Computed values

crystal & space group & functional & result \\
\hline
Sc2HfGa6 & P6/mmm & DFT (r2SCAN) & shear modulus 56.4 GPa; Young's modulus 143 GPa; Poisson ratio 0.27; density 7.35 g/cm³; hydrostatic bulk modulus 100 GPa; universal anisotropy index 1.3 \\
monoclinic Sr$_{3}$BrCl$_{5}$ & C2/m & r²SCAN+rVV10 & mean Bader charge (Sr) 1.64 e; mean Bader charge (Br) -0.79 e; mean Bader charge (Cl) -0.82 e \\
monoclinic Ca$_{2}$CeHfP$_{4}$ & P2/m & DFT (r2SCAN) & distance to the next valence band 0.00 eV \\
cubic Rb$_{2}$AcOsO$_{6}$ & Fm-3m & hybrid DFT (HSE06) & sizes of the largest moments within atomic spheres (Os) 0.44 μB \\
monoclinic NiIrSb$_{6}$ & C2/m & r²SCAN+rVV10 & formation energy -0.23 eV per atom \\
tetragonal Y$_{2}$ScPt$_{7}$P$_{3}$ & I-4m2 & DFT (r2SCAN) & colour CIELAB (L*) 77; colour CIELAB (a*) -2; colour CIELAB (b*) 4; colour CIELAB (C*) 5 \\
orthorhombic AgGeO$_{3}$ & Pmma & r²SCAN+rVV10 & electrons per atom (filled shells, O 2p) 5.0; band centre from the valence band top (filled shells, O 2p) -3.72 eV \\
orthorhombic FrCuPuTe$_{3}$ & Cmcm & r²SCAN+rVV10 & mean Bader basin volume (Fr) 43.2 Å³; mean Bader basin volume (Cu) 16.5 Å³; mean Bader basin volume (Pu) 21.6 Å³; mean Bader basin volume (Te) 43.9 Å³ \\
rhombohedral CaMg$_{2}$Cu$_{2}$Sn$_{2}$ & R-3m & DFT (r2SCAN) & absorption of a small sphere in water (400 to 700 nm) 8.7 μm²/μm³; absorption of a small sphere in water (700 to 1350 nm) 5.1 μm²/μm³ \\
monoclinic Rb$_{4}$OsO$_{4}$ & C2/m & DFT (r2SCAN) & hole mass (at 5° from [101]) 29 m_e; hole mass (along b) 33 m_e; hole mass (at 19° from [10−1]) 39 m_e \\
orthorhombic Cu$_{8}$O$_{8}$(NO$_{3}$) & Fmm2 & DFT (r2SCAN) & electrons per atom (filled shells, Cu 3d) 9.2; band centre from the Fermi level (filled shells, Cu 3d) -2.93 eV; electrons per atom (filled shells, N 2p) 1.8; band centre from the Fermi level (filled shells, N 2p) -10.19 eV; electrons per atom (filled shells, O 2p) 4.9; band centre from the Fermi level (filled shells, O 2p) -4.53 eV \\
orthorhombic Li$_{3}$SbS$_{4}$ & Pmn2$_{1}$ & DFT (r2SCAN) & nearest neighbours (Sb–S) 2.34 Å; nearest neighbours (Li–S) 2.41 Å \\